hybrid DFT (HSE06) gives rhombohedral I2 Na1 O6 Rb1 (R3) a calculated bandgap energy of 4.34 eV.